According to r²SCAN+rVV10, a-Si₀.₉₅Al₀.₀₅O₀.₉₀₇N₀.₇₁₂ (remark: a learned potential made the glass) has a mean Born charge (Al) of 2.70 e, a mean Born charge (N) of -2.15 e, a mean Born charge (O) of -1.81 e and a mean Born charge (Si) of 3.19 e. At the r²SCAN+rVV10 level, amorphous Ge48S47Se5 (remark: a learned potential made the glass) shows a mean Born charge (Ge) of 2.20 e, a mean Born charge (S) of -2.09 e and a mean Born charge (Se) of -1.79 e. According to r²SCAN+rVV10, a-Ge₃₃As₁₂Se₅₅ (remark: a learned potential made the glass) has a mean Born charge (As) of 0.62 e, a mean Born charge (Ge) of 2.25 e and a mean Born charge (Se) of -1.48 e. At the r²SCAN+rVV10 level, amorphous 61B₂O₃-30BaO-9Al₂O₃ (mol%) (remark: a learned potential made the glass) shows a mean Born charge (Al) of 2.76 e, a mean Born charge (B) of 2.18 e, a mean Born charge (Ba) of 2.62 e and a mean Born charge (O) of -1.65 e. At the r²SCAN+rVV10 level, a-Hf₀.₆₂Si₀.₃₈O₁.₀₆₃N₀.₆₂₄ (remark: a learned potential made the glass) shows a mean Born charge (Hf) of 4.72 e, a mean Born charge (N) of -2.80 e, a mean Born charge (O) of -2.35 e and a mean Born charge (Si) of 3.44 e. According to r²SCAN+rVV10, amorphous 73HfO₂·27TiO₂ (remark: a learned potential made the glass) has a mean Born charge (Hf) of 5.16 e, a mean Born charge (O) of -2.52 e and a mean Born charge (Ti) of 4.74 e. According to r²SCAN+rVV10, amorphous 48.6ZnO·35.8SnO₂·12.7Ga₂O₃·2.9In₂O₃ (remark: a learned potential made the glass) has a mean Born charge (Ga) of 2.99 e, a mean Born charge (In) of 3.28 e, a mean Born charge (O) of -2.06 e, a mean Born charge (Sn) of 3.97 e and a mean Born charge (Zn) of 2.19 e. At the r²SCAN+rVV10 level, amorphous 56.2In₂O₃·43.8MgO (remark: a learned potential made the glass) shows a mean Born charge (In) of 3.17 e, a mean Born charge (Mg) of 2.05 e and a mean Born charge (O) of -2.10 e. At the r²SCAN+rVV10 level, a-Si₀.₄₂Al₀.₂₃Zr₀.₂₃B₀.₁₂O₀.₈₃₈N₀.₆₅₈ (remark: a learned potential made the glass) shows a mean Born charge (Al) of 2.84 e, a mean Born charge (B) of 2.14 e, a mean Born charge (N) of -2.44 e, a mean Born charge (O) of -2.10 e, a mean Born charge (Si) of 3.32 e and a mean Born charge (Zr) of 4.61 e. At the r²SCAN+rVV10 level, amorphous 82.4HfO₂·13.5Al₂O₃·4.1Ta₂O₅ (remark: a learned potential made the glass) shows a mean Born charge (Al) of 3.01 e, a mean Born charge (Hf) of 4.95 e, a mean Born charge (O) of -2.38 e and a mean Born charge (Ta) of 5.62 e. At the r²SCAN+rVV10 level, amorphous Si36N28C20H16 at 2.019 g/cm³ (remark: a learned potential made the glass) shows a mean Born charge (C) of -1.62 e, a mean Born charge (H) of 0.03 e, a mean Born charge (N) of -2.29 e and a mean Born charge (Si) of 2.69 e. At the r²SCAN+rVV10 level, amorphous Zr36Hf26Nb23Y15 oxide (remark: a learned potential made the glass) shows a mean Born charge (Hf) of 5.06 e, a mean Born charge (Nb) of 5.78 e, a mean Born charge (O) of -2.54 e, a mean Born charge (Y) of 4.11 e and a mean Born charge (Zr) of 5.28 e.